Relaxed structures from a DFT study of Ta(NMe2)5 adsorbed on hydroxylated β-Ga2O3(010), with 5.8 terminal OH and 5.8 bridging OH per nm²

They can include metastable forms and reference structures, such as a clean host or a free molecule. Learned potentials proposed many of the starting structures, and made any amorphous part.

A slab (C10Ga48H62N5O88Ta), relaxed in r2SCAN+rVV10 with the first 64 atoms held:
214
Lattice="11.595 0 0 -2.9132 11.8541 0 0 0 36" pbc="T T F"
H 0.086 2.013 5
H 5.877 2.017 5.003
H 3.481 5.823 5.08
H 9.279 5.826 5.08
H 0.776 6.104 5.14
H 6.575 6.106 5.142
H 3.143 9.469 5.338
H 8.938 9.467 5.337
O 2.661 6.245 5.365
O 8.458 6.245 5.366
O -0.102 5.953 5.536
O 5.697 5.956 5.538
O 2.764 10.25 5.752
O 8.56 10.249 5.751
O -0.211 1.915 5.909
O 5.583 1.913 5.912
H -0.789 7.461 6.334
H 5.008 7.463 6.335
H 4.661 0.448 6.402
H 10.461 0.448 6.402
H -1.98 11.414 6.382
H 3.818 11.414 6.382
H 4.384 3.201 6.571
H 10.173 3.206 6.567
Ga 0.117 4.928 7.009
Ga 5.914 4.929 7.009
Ga 2.827 6.977 6.999
Ga 8.624 6.977 7
O 1.466 0.061 7.066
O 7.263 0.061 7.067
O -1.32 7.886 7.054
O 4.476 7.888 7.054
O 1.3 11.826 7.138
O 7.098 11.827 7.137
O 1.547 3.789 7.156
O 7.344 3.789 7.156
O 4.306 3.982 7.152
O 10.102 3.982 7.155
O 1.374 8.075 7.207
O 7.172 8.075 7.207
Ga 1.709 9.922 7.244
Ga 7.506 9.922 7.244
Ga 1.116 1.959 7.26
Ga 6.912 1.959 7.261
Ga 2.921 4.041 8.534
Ga 8.717 4.042 8.535
Ga 4.236 1.048 8.644
Ga 10.034 1.049 8.644
O 2.686 2.036 8.598
O 8.483 2.036 8.598
O 0.06 5.902 8.586
O 5.857 5.903 8.587
O 2.857 5.961 8.554
O 8.654 5.961 8.554
Ga -0.029 7.827 8.558
Ga 5.768 7.827 8.558
O 0.17 9.835 8.603
O 5.967 9.835 8.604
Ga -1.381 10.825 8.586
Ga 4.416 10.825 8.587
O 2.834 9.941 8.747
O 8.632 9.941 8.747
O 0.025 1.931 8.768
O 5.823 1.93 8.769
O 4.151 3.973 10.04
O -1.294 7.878 10.041
O 4.504 7.887 10.039
O 1.54 3.845 10.132
O 7.339 3.845 10.135
O 9.947 3.98 10.05
Ga -0.035 4.84 10.07
Ga 5.761 4.833 10.063
Ga 2.898 7.008 10.066
Ga 8.694 7 10.076
O 1.33 8.017 10.14
O 7.129 8.016 10.14
O 4.277 0.049 10.191
O 10.073 0.048 10.188
Ga 1.328 1.866 10.221
Ga 7.128 1.868 10.223
Ga 1.55 9.994 10.215
Ga 7.349 9.993 10.213
O -1.402 11.813 10.157
O 4.396 11.813 10.159
Ga 2.983 4.04 11.553
Ga 8.785 4.039 11.569
O 0.048 5.902 11.573
O 5.849 5.907 11.556
O 2.814 5.959 11.577
O 8.613 5.958 11.596
Ga -0.128 7.82 11.566
Ga 5.672 7.821 11.563
Ga 4.355 1.062 11.738
Ga 10.151 1.061 11.734
O 0.173 1.918 11.746
O 5.973 1.917 11.748
O 2.776 2.054 11.656
O 8.576 2.057 11.662
O 0.091 9.801 11.651
O 5.889 9.802 11.651
O 8.505 9.943 11.748
Ga -1.478 10.815 11.715
Ga 4.32 10.816 11.717
O 2.708 9.941 11.751
O 4.296 4.002 12.972
O 10.089 4.009 13.013
O -1.412 7.845 13.026
O 4.385 7.842 13.021
Ga 0.085 4.888 13.091
Ga 5.882 4.888 13.068
Ga 2.798 6.958 13.115
Ga 8.599 6.956 13.141
O 1.64 3.906 13.162
O 7.439 3.908 13.171
O 1.245 7.946 13.159
O 7.048 7.947 13.161
Ga 1.444 9.959 13.236
Ga 7.239 9.954 13.232
O 4.271 0.031 13.263
O 10.06 0.029 13.258
Ga 1.419 1.897 13.258
Ga 7.205 1.899 13.269
O -1.431 11.827 13.268
O 4.359 11.828 13.272
Ga 3.226 3.998 14.505
Ga 9.006 3.997 14.531
Ga -0.289 7.843 14.531
Ga 5.505 7.824 14.529
O 0.033 1.966 14.649
O 2.792 2.168 14.631
O 8.584 2.164 14.639
O 0.115 5.946 14.616
O 2.854 5.891 14.644
O 5.934 5.947 14.587
O 0.046 9.691 14.59
O 5.821 9.677 14.579
O 5.827 1.973 14.664
O 8.666 5.897 14.686
O 8.538 9.894 14.741
Ga 4.219 1.029 14.83
Ga 10.015 1.031 14.817
O 2.741 9.878 14.757
Ga -1.4 10.797 14.808
Ga 4.388 10.795 14.81
H -0.018 2.74 15.239
H 5.727 2.784 15.205
H 5.453 5.398 15.269
H -0.342 5.456 15.342
H 3.406 6.382 15.321
H 9.209 6.398 15.363
H 2.206 10.305 15.47
H 8.013 10.321 15.46
O 4.585 4.071 15.786
O 10.334 4.045 15.883
O 4.448 7.448 16.041
O -1.328 7.519 16.041
O 1.524 11.84 16.291
O 7.317 11.852 16.286
H 3.98 8.217 16.384
H -1.741 8.303 16.414
O 4.569 11.526 16.448
O -1.239 11.512 16.451
H 0.86 0.097 16.729
H 6.672 0.121 16.723
H 4.381 4.425 16.693
H 6.716 9.175 16.721
H 0.645 11.683 16.682
H 6.435 11.711 16.674
H 10.011 4.049 16.788
H 7.477 4.435 16.768
H 7.161 7.448 16.81
H 2.279 4.33 17.08
H 2.375 6.09 17.307
C 7.074 8.377 17.382
H 6.032 3.705 17.472
C 6.958 4.21 17.721
H 8.085 8.666 17.714
C 2.521 5.131 17.802
H 2.334 8.944 17.752
H 4.039 9.44 17.939
H 8.741 6.05 18.121
H 3.802 2.87 18.336
H 7.597 3.499 18.267
N 3.878 4.997 18.309
N 6.745 5.416 18.49
N 6.199 8.207 18.518
C 3.169 9.05 18.466
H 1.777 5.037 18.604
H 5.974 10.3 18.759
C 3.986 3.72 19.012
C 8.053 5.866 18.961
Ta 5.1 6.58 18.977
N 3.463 7.793 19.125
H 2.851 9.818 19.187
H 1.403 7.305 19.269
C 6.225 9.402 19.342
H 4.977 3.59 19.447
H 7.973 6.785 19.54
H 8.517 5.098 19.597
H 3.248 3.653 19.826
H 7.228 9.559 19.765
C 2.298 7.387 19.898
H 5.515 9.327 20.166
H 2.467 6.425 20.386
H 2.073 8.129 20.677
H 6.44 4.592 20.844
N 5.28 6.349 20.936
H 4.232 8.085 21.504
C 6.016 5.269 21.581
C 4.782 7.263 21.953
H 5.356 4.697 22.246
H 6.832 5.671 22.196
H 5.615 7.679 22.536
H 4.119 6.742 22.656

A slab (C10Ga48H62N5O88Ta), relaxed in r2SCAN+rVV10 with the first 64 atoms held:
214
Lattice="11.595 0 0 -2.9132 11.8541 0 0 0 36" pbc="T T F"
H 0.086 2.013 5
H 5.877 2.017 5.003
H 3.481 5.823 5.08
H 9.279 5.826 5.08
H 0.776 6.104 5.14
H 6.575 6.106 5.142
H 3.143 9.469 5.338
H 8.938 9.467 5.337
O 2.661 6.245 5.365
O 8.458 6.245 5.366
O -0.102 5.953 5.536
O 5.697 5.956 5.538
O 2.764 10.25 5.752
O 8.56 10.249 5.751
O -0.211 1.915 5.909
O 5.583 1.913 5.912
H -0.789 7.461 6.334
H 5.008 7.463 6.335
H 4.661 0.448 6.402
H 10.461 0.448 6.402
H -1.98 11.414 6.382
H 3.818 11.414 6.382
H 4.384 3.201 6.571
H 10.173 3.206 6.567
Ga 0.117 4.928 7.009
Ga 5.914 4.929 7.009
Ga 2.827 6.977 6.999
Ga 8.624 6.977 7
O 1.466 0.061 7.066
O 7.263 0.061 7.067
O -1.32 7.886 7.054
O 4.476 7.888 7.054
O 1.3 11.826 7.138
O 7.098 11.827 7.137
O 1.547 3.789 7.156
O 7.344 3.789 7.156
O 4.306 3.982 7.152
O 10.102 3.982 7.155
O 1.374 8.075 7.207
O 7.172 8.075 7.207
Ga 1.709 9.922 7.244
Ga 7.506 9.922 7.244
Ga 1.116 1.959 7.26
Ga 6.912 1.959 7.261
Ga 2.921 4.041 8.534
Ga 8.717 4.042 8.535
Ga 4.236 1.048 8.644
Ga 10.034 1.049 8.644
O 2.686 2.036 8.598
O 8.483 2.036 8.598
O 0.06 5.902 8.586
O 5.857 5.903 8.587
O 2.857 5.961 8.554
O 8.654 5.961 8.554
Ga -0.029 7.827 8.558
Ga 5.768 7.827 8.558
O 0.17 9.835 8.603
O 5.967 9.835 8.604
Ga -1.381 10.825 8.586
Ga 4.416 10.825 8.587
O 2.834 9.941 8.747
O 8.632 9.941 8.747
O 0.025 1.931 8.768
O 5.823 1.93 8.769
O 4.15 3.973 10.04
O -1.294 7.878 10.041
O 4.504 7.887 10.038
O 1.539 3.845 10.132
O 7.339 3.845 10.135
O 9.947 3.981 10.05
Ga -0.035 4.84 10.071
Ga 5.761 4.834 10.064
Ga 2.898 7.009 10.065
Ga 8.694 7 10.075
O 1.329 8.017 10.139
O 7.129 8.016 10.14
O 4.277 0.049 10.191
O 10.073 0.048 10.188
Ga 1.328 1.866 10.22
Ga 7.128 1.868 10.223
Ga 1.549 9.994 10.214
Ga 7.348 9.993 10.213
O -1.402 11.812 10.157
O 4.396 11.813 10.159
Ga 2.982 4.04 11.553
Ga 8.784 4.039 11.568
O 0.048 5.902 11.574
O 5.848 5.907 11.556
O 2.813 5.96 11.575
O 8.612 5.958 11.596
Ga -0.129 7.82 11.567
Ga 5.671 7.821 11.563
Ga 4.354 1.062 11.738
Ga 10.15 1.06 11.735
O 0.172 1.917 11.746
O 5.972 1.917 11.747
O 2.775 2.054 11.656
O 8.575 2.058 11.662
O 0.089 9.802 11.651
O 5.887 9.802 11.651
O 8.503 9.943 11.748
Ga -1.479 10.815 11.715
Ga 4.319 10.816 11.717
O 2.707 9.941 11.751
O 4.294 4.001 12.972
O 10.088 4.01 13.013
O -1.415 7.845 13.026
O 4.383 7.843 13.021
Ga 0.084 4.889 13.092
Ga 5.88 4.889 13.068
Ga 2.795 6.959 13.113
Ga 8.597 6.956 13.14
O 1.638 3.906 13.161
O 7.438 3.909 13.17
O 1.242 7.946 13.159
O 7.045 7.947 13.161
Ga 1.441 9.958 13.235
Ga 7.237 9.954 13.233
O 4.269 0.031 13.263
O 10.058 0.029 13.259
Ga 1.418 1.897 13.258
Ga 7.203 1.9 13.269
O -1.434 11.826 13.268
O 4.357 11.829 13.272
Ga 3.224 3.998 14.504
Ga 9.004 3.997 14.53
Ga -0.294 7.843 14.533
Ga 5.501 7.822 14.529
O 0.03 1.968 14.647
O 2.79 2.167 14.63
O 8.581 2.166 14.639
O 0.111 5.947 14.618
O 2.851 5.891 14.639
O 5.931 5.947 14.589
O 0.044 9.69 14.591
O 5.819 9.676 14.58
O 5.823 1.975 14.663
O 8.663 5.897 14.685
O 8.535 9.892 14.742
Ga 4.217 1.029 14.83
Ga 10.012 1.032 14.818
O 2.739 9.877 14.755
Ga -1.403 10.797 14.809
Ga 4.386 10.795 14.808
H -0.016 2.739 15.241
H 5.725 2.784 15.207
H 5.448 5.396 15.27
H -0.347 5.458 15.343
H 3.402 6.382 15.318
H 9.203 6.399 15.364
H 2.204 10.305 15.468
H 8.01 10.318 15.461
O 4.577 4.073 15.789
O 10.328 4.047 15.884
O 4.438 7.448 16.04
O -1.337 7.521 16.041
O 10.23 0.002 16.288
O 1.524 11.839 16.289
H 3.96 8.217 16.369
H -1.752 8.305 16.414
O 4.567 11.53 16.444
O -1.242 11.513 16.452
H 0.855 0.095 16.729
H 6.671 0.127 16.717
H 4.358 4.436 16.692
H 6.679 9.21 16.745
H 0.646 11.683 16.682
H 6.435 11.714 16.677
H 10.005 4.053 16.789
H 7.482 4.514 16.843
H 7.121 7.485 16.864
H 2.241 4.308 17.04
H 2.301 6.071 17.26
C 7.013 8.418 17.425
H 6.014 3.763 17.474
H 2.232 8.924 17.642
C 6.923 4.273 17.768
C 2.461 5.117 17.761
H 8.011 8.71 17.792
H 3.919 9.462 17.884
H 3.756 2.882 18.325
H 7.543 3.562 18.335
N 3.816 5.009 18.282
H 8.666 6.127 18.252
C 3.04 9.055 18.383
N 6.665 5.47 18.538
N 6.094 8.256 18.528
H 1.71 5.011 18.555
H 5.828 10.349 18.733
C 3.933 3.737 18.996
Ta 4.996 6.621 18.966
C 7.948 5.932 19.063
N 3.338 7.811 19.064
H 2.68 9.822 19.086
H 1.282 7.297 19.169
C 6.075 9.463 19.336
H 4.924 3.618 19.431
H 7.834 6.847 19.643
H 8.395 5.166 19.713
H 3.195 3.671 19.809
C 2.163 7.398 19.816
H 7.062 9.64 19.788
H 5.342 9.386 20.138
H 2.333 6.445 20.319
H 1.91 8.147 20.581
H 6.283 4.648 20.884
N 5.121 6.404 20.931
H 4.053 8.141 21.459
C 5.84 5.33 21.603
C 4.598 7.327 21.927
H 6.639 5.737 22.237
H 5.162 4.763 22.255
H 5.417 7.752 22.523
H 3.924 6.808 22.622

A slab (C10Ga48H62N5O88Ta), relaxed in r2SCAN+rVV10 with the first 64 atoms held:
214
Lattice="11.595 0 0 -2.9132 11.8541 0 0 0 36" pbc="T T F"
H 0.086 2.013 5
H 5.877 2.017 5.003
H 3.481 5.823 5.08
H 9.279 5.826 5.08
H 0.776 6.104 5.14
H 6.575 6.106 5.142
H 3.143 9.469 5.338
H 8.938 9.467 5.337
O 2.661 6.245 5.365
O 8.458 6.245 5.366
O -0.102 5.953 5.536
O 5.697 5.956 5.538
O 2.764 10.25 5.752
O 8.56 10.249 5.751
O -0.211 1.915 5.909
O 5.583 1.913 5.912
H -0.789 7.461 6.334
H 5.008 7.463 6.335
H 4.661 0.448 6.402
H 10.461 0.448 6.402
H -1.98 11.414 6.382
H 3.818 11.414 6.382
H 4.384 3.201 6.571
H 10.173 3.206 6.567
Ga 0.117 4.928 7.009
Ga 5.914 4.929 7.009
Ga 2.827 6.977 6.999
Ga 8.624 6.977 7
O 1.466 0.061 7.066
O 7.263 0.061 7.067
O -1.32 7.886 7.054
O 4.476 7.888 7.054
O 1.3 11.826 7.138
O 7.098 11.827 7.137
O 1.547 3.789 7.156
O 7.344 3.789 7.156
O 4.306 3.982 7.152
O 10.102 3.982 7.155
O 1.374 8.075 7.207
O 7.172 8.075 7.207
Ga 1.709 9.922 7.244
Ga 7.506 9.922 7.244
Ga 1.116 1.959 7.26
Ga 6.912 1.959 7.261
Ga 2.921 4.041 8.534
Ga 8.717 4.042 8.535
Ga 4.236 1.048 8.644
Ga 10.034 1.049 8.644
O 2.686 2.036 8.598
O 8.483 2.036 8.598
O 0.06 5.902 8.586
O 5.857 5.903 8.587
O 2.857 5.961 8.554
O 8.654 5.961 8.554
Ga -0.029 7.827 8.558
Ga 5.768 7.827 8.558
O 0.17 9.835 8.603
O 5.967 9.835 8.604
Ga -1.381 10.825 8.586
Ga 4.416 10.825 8.587
O 2.834 9.941 8.747
O 8.632 9.941 8.747
O 0.025 1.931 8.768
O 5.823 1.93 8.769
O 4.153 3.976 10.036
O 9.947 3.985 10.05
O -1.292 7.884 10.043
O 4.505 7.888 10.036
O 1.542 3.845 10.127
O 7.336 3.845 10.141
Ga -0.033 4.84 10.072
Ga 5.761 4.839 10.073
Ga 2.898 7.014 10.06
Ga 8.697 7.002 10.074
O 1.33 8.021 10.142
O 7.129 8.014 10.133
O -1.401 11.812 10.15
O 10.072 0.049 10.19
O 4.275 0.055 10.205
Ga 1.333 1.867 10.213
Ga 7.119 1.867 10.229
Ga 1.548 10 10.216
Ga 7.343 9.994 10.207
O 4.398 11.814 10.158
Ga 2.988 4.036 11.548
O 2.784 2.045 11.646
Ga 8.782 4.045 11.566
O 0.049 5.909 11.572
O 5.858 5.906 11.571
O 2.813 5.957 11.563
O 8.618 5.963 11.596
Ga -0.126 7.824 11.569
Ga 5.681 7.817 11.553
Ga 10.148 1.067 11.734
O 0.171 1.922 11.732
O 8.572 2.067 11.662
O 0.096 9.8 11.662
O 5.889 9.799 11.65
O 8.508 9.928 11.733
O 2.698 9.961 11.748
Ga -1.478 10.802 11.694
Ga 4.319 10.813 11.714
Ga 4.353 1.041 11.78
O 5.968 1.906 11.762
O 4.302 4.024 12.964
O 10.083 4.02 13.007
O 4.382 7.832 12.999
O -1.406 7.851 13.032
O 1.641 3.915 13.135
Ga 0.085 4.889 13.088
Ga 5.879 4.919 13.11
Ga 2.8 6.938 13.103
Ga 8.605 6.959 13.142
O 7.044 7.938 13.149
Ga 1.422 1.895 13.229
O 7.425 3.918 13.198
O 1.259 7.943 13.182
Ga 7.256 9.954 13.222
O -1.425 11.819 13.237
O 4.297 0.024 13.346
O 10.082 0.028 13.254
Ga 7.212 1.901 13.271
Ga 1.462 9.954 13.262
O 4.377 11.835 13.256
O 2.807 2.155 14.545
Ga 3.228 3.979 14.494
Ga 9.007 3.995 14.53
Ga -0.291 7.841 14.544
Ga 5.486 7.87 14.5
O 0.046 1.986 14.623
O 8.611 2.157 14.618
O 0.101 5.943 14.616
O 2.837 5.866 14.637
O 5.875 5.99 14.646
O 0.072 9.69 14.615
O 5.884 9.694 14.598
O 5.869 1.944 14.71
O 8.649 5.896 14.687
O 2.844 9.89 14.657
O 8.563 9.859 14.717
Ga 10.044 1.03 14.819
Ga -1.393 10.779 14.764
Ga 4.45 10.836 14.808
Ga 4.241 1.062 14.889
H 0.006 2.755 15.22
H 5.714 2.802 15.177
H 2.933 9.095 15.216
H 5.408 5.446 15.34
H -0.349 5.454 15.346
H 3.305 6.365 15.351
H 9.179 6.398 15.372
H 8.04 10.285 15.436
O 4.59 4.038 15.766
O 10.327 4.046 15.883
O 4.17 7.778 15.86
O -1.335 7.522 16.044
O 10.332 0.003 16.281
O -1.295 11.552 16.387
O 4.714 11.613 16.393
H -1.689 8.31 16.466
O 4.07 0.556 16.644
H 0.766 0.066 16.663
H 3.125 0.239 16.72
H 7.005 0.444 16.689
H 4.331 3.606 16.654
H 6.534 11.678 16.657
H 2.209 3.955 16.791
H 10.016 4.006 16.792
H 4.435 7.992 16.758
H 7.642 3.052 16.912
H 2.031 2.194 16.987
H 1.915 10.358 16.989
H 6.105 3.8 17.374
C 2.302 3.11 17.507
C 6.929 3.201 17.744
H 3.373 9.717 17.766
C 2.338 10.049 17.939
N 3.644 3.035 18.064
H 8.531 1.34 18.198
H 3.717 5.145 18.245
N 6.494 1.922 18.269
H 1.547 3.321 18.273
H 1.775 9.177 18.309
H 7.463 3.796 18.507
Ta 4.573 1.194 18.767
H -0.018 10.358 18.833
C 7.668 1.292 18.876
C 3.872 4.24 18.856
N 2.322 11.128 18.904
H -1.68 10.925 18.987
H 7.476 0.246 19.102
H 4.889 4.275 19.242
N 2.703 0.542 19.341
H 0.765 1.405 19.346
C -0.666 11.02 19.4
H 3.185 4.31 19.714
H 7.968 1.802 19.802
C 1.684 1.372 19.952
H 2.039 2.391 20.103
H 3.675 10.017 20.078
C 2.734 10.577 20.189
H 6.424 3.184 20.316
H -0.715 10.659 20.442
H 1.986 9.868 20.576
N 4.898 1.77 20.668
H 1.392 0.972 20.935
H 2.892 11.357 20.928
C 5.868 2.746 21.138
H 3.515 0.46 21.576
H 5.36 3.555 21.682
C 4.167 1.289 21.833
H 6.581 2.29 21.839
H 3.566 2.089 22.287
H 4.872 0.947 22.604

A slab (C10Ga48H62N5O88Ta), relaxed in r2SCAN+rVV10 with the first 64 atoms held:
214
Lattice="11.595 0 0 -2.9132 11.8541 0 0 0 36" pbc="T T F"
H 0.086 2.013 5
H 5.877 2.017 5.003
H 3.481 5.823 5.08
H 9.279 5.826 5.08
H 0.776 6.104 5.14
H 6.575 6.106 5.142
H 3.143 9.469 5.338
H 8.938 9.467 5.337
O 2.661 6.245 5.365
O 8.458 6.245 5.366
O -0.102 5.953 5.536
O 5.697 5.956 5.538
O 2.764 10.25 5.752
O 8.56 10.249 5.751
O -0.211 1.915 5.909
O 5.583 1.913 5.912
H -0.789 7.461 6.334
H 5.008 7.463 6.335
H 4.661 0.448 6.402
H 10.461 0.448 6.402
H -1.98 11.414 6.382
H 3.818 11.414 6.382
H 4.384 3.201 6.571
H 10.173 3.206 6.567
Ga 0.117 4.928 7.009
Ga 5.914 4.929 7.009
Ga 2.827 6.977 6.999
Ga 8.624 6.977 7
O 1.466 0.061 7.066
O 7.263 0.061 7.067
O -1.32 7.886 7.054
O 4.476 7.888 7.054
O 1.3 11.826 7.138
O 7.098 11.827 7.137
O 1.547 3.789 7.156
O 7.344 3.789 7.156
O 4.306 3.982 7.152
O 10.102 3.982 7.155
O 1.374 8.075 7.207
O 7.172 8.075 7.207
Ga 1.709 9.922 7.244
Ga 7.506 9.922 7.244
Ga 1.116 1.959 7.26
Ga 6.912 1.959 7.261
Ga 2.921 4.041 8.534
Ga 8.717 4.042 8.535
Ga 4.236 1.048 8.644
Ga 10.034 1.049 8.644
O 2.686 2.036 8.598
O 8.483 2.036 8.598
O 0.06 5.902 8.586
O 5.857 5.903 8.587
O 2.857 5.961 8.554
O 8.654 5.961 8.554
Ga -0.029 7.827 8.558
Ga 5.768 7.827 8.558
O 0.17 9.835 8.603
O 5.967 9.835 8.604
Ga -1.381 10.825 8.586
Ga 4.416 10.825 8.587
O 2.834 9.941 8.747
O 8.632 9.941 8.747
O 0.025 1.931 8.768
O 5.823 1.93 8.769
O 4.148 3.978 10.043
O 9.949 3.977 10.047
O -1.293 7.878 10.041
O 4.504 7.885 10.043
O 1.54 3.849 10.134
O 7.339 3.843 10.132
Ga -0.037 4.84 10.07
Ga 5.762 4.833 10.06
Ga 2.898 7.005 10.072
Ga 8.694 7.001 10.074
O 1.329 8.014 10.139
O 7.129 8.016 10.142
O 4.275 0.049 10.189
O 10.075 0.046 10.188
Ga 1.328 1.867 10.221
Ga 7.129 1.866 10.221
Ga 1.549 9.993 10.211
Ga 7.349 9.991 10.216
O -1.403 11.813 10.158
O 4.397 11.812 10.158
Ga 2.979 4.047 11.557
Ga 8.786 4.034 11.563
O 0.051 5.9 11.573
O 5.847 5.907 11.551
O 2.819 5.968 11.596
O 8.612 5.953 11.588
Ga -0.127 7.817 11.567
Ga 5.669 7.822 11.57
O 0.089 9.8 11.649
Ga 4.351 1.067 11.734
Ga 10.154 1.058 11.735
O 0.173 1.922 11.747
O 5.972 1.916 11.744
O 2.772 2.059 11.655
O 8.579 2.053 11.657
O 5.89 9.8 11.656
O 2.707 9.936 11.744
Ga -1.478 10.815 11.717
Ga 4.319 10.811 11.713
O 8.504 9.945 11.753
O 4.289 3.998 12.976
O 10.094 4.007 13.008
Ga 5.883 4.872 13.05
O -1.415 7.838 13.019
O 4.394 7.852 13.043
Ga 0.085 4.898 13.097
Ga 8.599 6.943 13.135
Ga 2.805 6.974 13.137
O 1.64 3.916 13.178
O 7.44 3.896 13.153
O 1.239 7.942 13.162
O 7.054 7.947 13.169
Ga 1.435 9.957 13.226
Ga 7.245 9.956 13.243
O 4.265 0.031 13.253
O 10.067 0.031 13.262
Ga 1.417 1.899 13.258
Ga 7.209 1.891 13.261
O -1.437 11.829 13.268
O 4.369 11.824 13.265
Ga 3.228 3.991 14.51
Ga 9.006 3.993 14.518
Ga -0.312 7.85 14.542
Ga 5.533 7.824 14.542
O 5.824 1.972 14.649
O 2.795 2.161 14.622
O 8.581 2.166 14.64
O 5.904 5.928 14.559
O 0.092 5.951 14.631
O 0.034 9.694 14.586
O 5.847 9.683 14.601
O 0.031 1.966 14.653
O 2.859 5.898 14.674
O 8.638 5.874 14.673
O 2.741 9.891 14.713
Ga 4.22 1.022 14.822
Ga 10.012 1.031 14.822
O 8.537 9.905 14.768
Ga -1.401 10.812 14.817
Ga 4.395 10.783 14.801
H -0.016 2.742 15.241
H 5.754 2.758 15.226
H 5.421 5.398 15.25
H -0.378 5.451 15.344
H 9.172 6.403 15.348
H 3.376 6.369 15.375
H 2.212 10.289 15.444
H 8 10.343 15.474
O 4.568 4.072 15.819
O 10.324 4.05 15.884
O -1.466 7.542 15.98
O 4.588 7.478 16.109
H 1.496 7.588 16.133
H -1.974 8.32 16.233
O 10.223 0.003 16.294
O 1.535 11.848 16.292
O 4.536 11.53 16.434
O -1.226 11.553 16.448
H 0.871 0.129 16.731
H 6.627 0.114 16.691
H 4.245 4.325 16.714
H 4.394 8.249 16.655
H 0.659 11.7 16.693
H 6.428 11.705 16.679
H 10.014 4.026 16.793
H 1.693 4.777 17.032
H 2.527 8.72 16.998
H 2.393 3.133 17.064
H 5.997 5.42 17.106
C 1.673 8.059 17.118
H 0.794 8.675 17.352
C 2.143 4.016 17.672
H 7.262 6.488 17.721
H 0.04 6.117 17.811
C 6.545 5.697 17.998
N 1.913 7.075 18.141
H 4.359 2.691 18.166
H 5.352 9.986 18.191
H 7.139 4.827 18.322
H 1.372 3.678 18.384
N 3.322 4.544 18.351
H 6.161 8.436 18.502
C 0.649 6.538 18.622
H 3.094 10.306 18.65
C 4.062 3.422 18.932
C 5.438 9.147 18.894
N 5.651 6.122 19.047
Ta 3.661 6.516 19.024
H 0.048 7.337 19.082
N 4.144 8.509 19.095
H 4.955 3.781 19.443
H 0.805 5.76 19.369
C 3.17 9.541 19.434
H 2.185 9.107 19.6
H 3.446 2.875 19.661
H 5.829 9.56 19.837
H 7.219 7.115 20.072
C 6.41 6.394 20.256
H 3.474 10.062 20.355
H 2.184 4.418 20.62
H 6.876 5.472 20.635
N 3.122 6.282 20.909
H 5.777 6.799 21.045
C 2.386 5.134 21.413
H 3.909 8.101 21.612
H 1.428 5.449 21.85
C 3.351 7.241 21.976
H 2.955 4.623 22.201
H 2.399 7.596 22.394
H 3.917 6.778 22.797
